First-principles data

compound  symmetry  case  theory  remark  result
the (30-34)[1-210] symmetric tilt grain boundary in hcp Hf  -  -  LAK + Landauer transport  the same calculation in r2SCAN missed its lab check  specific resistance 2.85 fΩ m²; mean electron reflection probability 59.7 %; Landauer conductance per area 0.2092 ×10¹⁵ S/m²
surface step AlH$_{3}$* + CuCl* → AlH$_{3}$Cl* + Cu* on the Al/Cu-terminated (101) surface of θ-CuAl$_{2}$  -  -  RPBE//rev-vdW-DF2  this method puts whole depositions too far uphill  reaction energy (each species adsorbed separately) 0.01 eV
a-GaZnO (Ga:Zn = 5:1)  -  O atom (bonded to 2 Ga and 1 Zn; 3.06 Å from the defect) at interstitial H (charge +1; as a hydroxyl; nearest metals Ga at 2.3 Å, Zn at 2.3 Å, Ga at 2.7 Å, Ga at 3.0 Å and Ga at 3.6 Å)  LAK on r2SCAN geometries  such values missed their lab check; a learned potential made the glass  quadrupole coupling C_Q of ¹⁷O 3.93 MHz
sinoite (N$_{2}$OSi$_{2}$)  -  Al$_{Si}$-B$_{Si}$ complex, charge -1, spin 1/2, about C1 symmetry, nucleus: O with 2 Si at 1.62 to 1.63 Å, 2.72 Å from the atom with the most spin  r2SCAN on HSE06 geometries  -  quadrupole coupling eQVzz/h of ¹⁷O -5.23 MHz; net spin on the atom (in its Voronoi cell) 0.021 electrons
gas-phase dissociative ionization e⁻ + W(CO)5(SMe2) → W(CO)5 + Me2S⁺ + 2 e⁻  -  -  PBE0-D3(BJ)//ωB97X-D3(BJ)  not checked against measurements  thermochemical threshold energy at 0 K 10.10 eV
amorphous InGaZnO_x (In/Ga/Zn molar ratio 2/3/1)  -  Zn atom (bonded to 4 O; 2.39 Å from the defect) at interstitial H (charge +1; as a hydroxyl; nearest metals Zn at 2.3 Å, Zn at 2.4 Å, Ga at 2.4 Å, Ga at 2.5 Å and In at 3.0 Å)  HSE06 on r2SCAN geometries  such values missed their lab check; a learned potential made the glass  quadrupole coupling C_Q of ⁶⁷Zn 10.8 MHz
rutile O$_{2}$Sn  P4$_{2}$/mnm  N$_{O}$-Zn$_{Sn}$ complex, lowest-energy structure taken separately for each charge  HSE06  not checked against measurements  transition level above valence band (+3/+2) 1.68 eV; pressure coefficient of the transition level's height above the valence band (+3/+2) -14 meV/GPa; pressure coefficient of the transition level's depth below the conduction band (+3/+2) 69 meV/GPa
gaseous PdS  -  name: palladium monosulfide  binary-encounter-Bethe (BEB) theory on G0W0 levels//ωB97X-D3(BJ)  not checked against measurements  total electron-impact ionization cross section at 10 eV 0.366 Å²; total electron-impact ionization cross section at 12 eV 1.41 Å²; total electron-impact ionization cross section at 15 eV 3.21 Å²; total electron-impact ionization cross section at 20 eV 5.54 Å²; total electron-impact ionization cross section at 30 eV 8.45 Å²; total electron-impact ionization cross section at 50 eV 10.6 Å²
H interstitial near the amorphous Al$_{2}$O$_{3}$/amorphous Si$_{3}$N$_{4}$ interface  -  z = 2.3 Å into a-Si$_{3}$N$_{4}$ (z = 0 at interface 2), nearest bonded atoms 1 N at q = +1, 1 Al and 1 Si at q = -1  HSE06  one site in one model; its depth differs with its charge; this method missed its lab check  transition level above valence band of amorphous Si3N4 (+1/-1) 1.97 eV; transition level below conduction band of amorphous Si3N4 (+1/-1) 2.48 eV; transition level above valence band of amorphous Al2O3 (+1/-1) 4.10 eV; transition level below conduction band of amorphous Al2O3 (+1/-1) 1.34 eV
H loss from adsorbed SiH$_{3}$N(CH$_{3}$)$_{2}$ to give SiH$_{2}$N(CH$_{3}$)$_{2}$* and H* on the Ni/Si termination of NiSi(111) after preadsorption of 3.5 N(CH$_{3}$)$_{2}$/nm²  -  simulation cell of 1.16 nm² in the surface plane  rev-vdW-DF2  the barrier may be far too high, as the path may not begin at the reactant's lowest pose; getting through the layer probably has a higher barrier  Si-H distance in the transition state (breaking bond) 2.10 Å; magnitude of the transition state's imaginary frequency (rigid slab) 445 cm-1; net Bader charge on the adsorbate in the transition state -0.02 e; zero-point correction to the forward barrier -0.03 eV
SiF4 adsorbed on Si-terminated HfSi(210) (axes b < c < a)  -  -  detailed balance with unit sticking on r2SCAN+rVV10//rev-vdW-DF2  the same calculation in rev-vdW-DF2 missed its lab check on binding energies  log10 of the desorption rate constant in s⁻¹ (200 °C) 10.4; log10 of the desorption rate constant in s⁻¹ (300 °C) 11.2; log10 of the desorption rate constant in s⁻¹ (400 °C) 11.6
A-La$_{2}$O$_{3}$  -  Hf$_{La}$-Sr$_{La}$ complex, charge +1, spin 1/2, about C1 symmetry, nucleus: La with 7 O at 2.34 to 2.77 Å, 2.67 Å from the atom with the most spin  r2SCAN on HSE06 geometries  a lower, rearranged state exists  net spin on the atom (in its Voronoi cell) -0.004 electrons